Calculated properties

Ba3PCl3 (Pm-3m) by r2SCAN+rVV10, harmonic -> r2SCAN frequency of the softest cell-doubling mode (imaginary shown as negative) 30 cm-1, highest Γ-point phonon frequency without LO-TO splitting (r2SCAN) 175 cm-1, lowest Γ-point optical phonon frequency (r2SCAN, negative if imaginary) 43 cm-1, ⟨ω_ph⟩ (r2SCAN) 115 cm-1, zero-point energy E_ZP from r2SCAN phonons 21.3 meV per atom, upper-to-lower edge frequency ratio of the lowest phonon band gap (r2SCAN, 1 if no gap) 1
TmScRh2Te2 (P21/m) by r2SCAN+rVV10, harmonic -> r2SCAN frequency of the softest cell-doubling mode (imaginary shown as negative) 34 cm-1, highest Γ-point phonon frequency without LO-TO splitting (r2SCAN) 221 cm-1, lowest Γ-point optical phonon frequency (r2SCAN, negative if imaginary) 43 cm-1, ⟨ω_ph⟩ (r2SCAN) 130 cm-1, zero-point energy E_ZP from r2SCAN phonons 24.1 meV per atom, upper-to-lower edge frequency ratio of the lowest phonon band gap (r2SCAN, 1 if no gap) 1